Q: What does r2SCAN+U give for CoMoCl6 [C2]?
A: The atomic volume is 25.7 A^3/atom.

Q: What does r²SCAN give for orthorhombic BaF₆OSc₂ [No. 38]?
A: The atomic volume is 13.9 A^3/atom.

Q: What does r2SCAN+D4 give for orthorhombic H₆NPSe₂ [No. 67]?
A: The atomic volume is 13.8 A^3/atom.

Task: estimate the r2SCAN+rVV10 result for orthorhombic ClIOSn₂ [No. 67].
Answer: atomic volume 25.0 A^3/atom